{"compound": "acetylacetone (enol) adsorbed on hydroxylated monoclinic HfO2(001), with 7.6 bridging OH per nm²", "system": "coverage 0.95 per nm², reacted: split into C5H7O2 (on Hf) and H (on O), 1 O-H bond opened", "method": "rev-vdW-DF2//r2SCAN+rVV10", "remark": "not checked against measurements; other products may be lower", "E_ads for reactive adsorption from the gas phase (negative if exothermic) [eV]": -1.14}
{"compound": "amorphous gallium-zinc oxide (1:1 Ga:Zn)", "system": "O atom (bonded to 2 Ga and 1 Zn; 3.19 Å from the defect) at interstitial H (charge +1; as a hydroxyl; nearest metals Ga at 2.4 Å, Ga at 2.6 Å, Zn at 2.6 Å, Zn at 2.6 Å and Zn at 2.6 Å)", "method": "r²SCAN", "remark": "not checked against measurements; a learned potential made the glass; includes a lasting rearrangement of the glass; without the cell's charged background, about 0.2 eV higher per unit of positive charge; with the core hole its sign may differ", "O 1s XPS binding energy shift (initial-state approximation) referenced to the mean of all O sites in the defect-free film [eV]": 0.03, "defect-induced initial-state shift in the O 1s binding energy of the same atom [eV]": -0.06}
{"compound": "CoCp2 adsorbed on Co/Si-terminated CoSi(100)", "method": "detailed balance with unit sticking on rev-vdW-DF2", "remark": "this method missed its lab check on binding energies", "log10 k_des(200 °C) in s⁻¹": 4.0, "log10 k_des(300 °C) in s⁻¹": 6.4, "log10 k_des(400 °C) in s⁻¹": 8.1}
{"compound": "a free-standing (001) film of 6 cation layers cut from polar orthorhombic (Pca21) ZrO2", "system": "polar axis c, with 1 × (O replaced by 2 Cl) on each face per 27 Å² cell, faces named by its polarization as cut", "method": "one-shot HSE06 on r2SCAN+rVV10 orbitals and geometries", "remark": "not checked against measurements", "energy of the parent bulk crystal relative to the bulk monoclinic (P21/c) phase [meV per cation]": 62.4}
{"compound": "gaseous MgCl(NHMe)", "system": "name: chloro(methylamido)magnesium", "method": "binary-encounter-Bethe (BEB) theory on Hartree-Fock orbitals with an ωB97M-V threshold", "remark": "not checked against measurements", "Maxwellian electron-impact ionization rate coefficient at Te = 2 eV [m³/s]": 4.4e-16, "Maxwellian electron-impact ionization rate coefficient at Te = 3 eV [m³/s]": 3.1e-15, "Maxwellian electron-impact ionization rate coefficient at Te = 5 eV [m³/s]": 1.8e-14, "Maxwellian electron-impact ionization rate coefficient at Te = 10 eV [m³/s]": 8.6e-14}
{"compound": "ZnGaInO4", "space_group": "P2/m, #10", "system": "Mg_{Zn}–O_{i} complex, ordered cation distribution, stable (not metastable) configuration for each charge state", "method": "r²SCAN", "remark": "the supercell may bias an open shell's anisotropy; not checked against measurements", "minimum eigenvalue of the elastic dipole tensor P(q = +1), electron chemical potential at the VBM (positive for a defect that expands the host) [eV]": 8.2, "intermediate principal value of the elastic dipole tensor (positive = expansive) for charge state +1, Fermi level at the VBM [eV]": 9.9, "maximum eigenvalue of the elastic dipole tensor Pij for q = +1 and EF = E_VBM (positive = expansive) [eV]": 13.9}
{"compound": "Hf0.5Zr0.5O2:Mg (Pca2₁, 3.12% cation-site substitution, 1.56% of O sites vacant for charge balance)", "system": "(001) film, 0% biaxial strain, Zr16Hf15MgO63 SQS cell, homogeneous polarization switching via Pbcm with O crossing the cation planes", "method": "r²SCAN", "remark": "the same calculation in r2SCAN+rVV10 missed its lab check; real films switch at far lower fields", "intrinsic coercive field from the maximum slope of the switching path, forward [MV/cm]": 16.5, "intrinsic coercive field for backward switching, from the steepest slope of the energy path [MV/cm]": 16.5}
{"compound": "Al(C2H5)I(ads) → Al(C2H5)(ads) + I(ads) on Al-terminated γ-TiAl(110)", "method": "r2SCAN+rVV10//rev-vdW-DF2", "remark": "this method puts whole depositions too far uphill; the slab's lower magnetic state isn't used", "ΔE_rxn (species adsorbed separately) [eV]": 0.03}
{"compound": "H-covered Ge(001)-2×1", "system": "reaction SiHSiH3(g) + H* → SiH2(SiH3)* (insertion in a surface bond) at a surface Ge atom, 2.56 nm² cell", "method": "ωB97M-V//r2SCAN+rVV10", "remark": "not checked against measurements; a structure isn't fully relaxed", "energy of reaction, from isolated reactants to product [eV]": -2.93}
{"compound": "an 8-layer stack of MoS2 in AbA BcB CaC AbA BcB CaC AbA BcB stacking", "system": "sites lettered from the bottom, anions in capitals", "method": "DFT-LDA", "remark": "not checked against measurements", "average electrostatic potential at the atoms of layer 8 relative to those of layer 7 (layers numbered from the bottom) [mV]": -96.1}
{"compound": "bare W(110)", "system": "reaction Hf(NMe2)4 → C8H23HfN4* + H* (by C-H scission; Hf(NMe2)4 = tetrakis(dimethylamido)hafnium) at a full inhibitor layer of isopropanol (bound by iPrOH → C3H7O* + ½ H2; 4.0 per nm²), 1.48 nm² cell", "method": "rev-vdW-DF2//r2SCAN+rVV10", "remark": "not checked against measurements", "transition-state energy relative to the separated reactants [eV]": 0.99, "transition-state energy relative to the adsorbed state [eV]": 1.59, "transition-state energy difference between the inhibited and uninhibited surfaces (inhibited − uninhibited, each at its best site) [eV]": 4.03}
{"compound": "Ga-doped, O-deficient tetragonal Hf0.5Zr0.5O2 (P42/nmc) with Ga on 6.25% of cation sites and compensating vacancies on 1.56% of O sites", "system": "εxx = εyy = -2% referred to the polar phase's (001) plane, this phase's own lowest-energy orientation, one SQS realization, Hf15Zr15Ga2O63", "method": "r2SCAN+rVV10", "remark": "this method missed its lab check; the tetragonal cell is distorted, and is tetragonal only on average", "direction-averaged clamped-strain static permittivity": 33.4, "mechanically clamped static dielectric constant in the film's thickness direction, with the fourfold axis in that direction": 18.8, "smallest principal component of the clamped static dielectric tensor": 18.8, "intermediate principal static dielectric constant at constant strain": 34.7, "largest principal low-frequency dielectric constant, clamped (fixed strain)": 46.7}